First-principles data

TaWRe₂Te₈ (Pm) by optB88-vdW → energy of formation -0.05 eV per atom
SnPb₇ (P3m1) by PET-OMat-S (machine-learned potential) → energy of formation 0.26 eV per atom
Pb₇GeO₈ (Cm) by LDA (remark: doubtful: it includes the strain energy of another functional's geometry) → energy of formation -1.27 eV per atom
GaNbC₂ (P3̄m1) by PBEsol → energy of formation 0.30 eV per atom
Au4In7Sn (P-43m) by PW91 → energy of formation -0.24 eV per atom
LuSe (P63/mmc) by r2SCAN (remark: doubtful: it includes the strain energy of another functional's geometry) → energy of formation -1.77 eV per atom
CdSnHg2Te4 (Pmmm) by PBEsol → energy of formation -0.17 eV per atom
HfSiO₄ (Cmmm) by revPBE → energy of formation -2.64 eV per atom [experiment: HfSiO4 (hafnon (zircon structure), I41/amd): formation enthalpy = -3.5422 eV/atom (298 K, drop solution calorimetry)]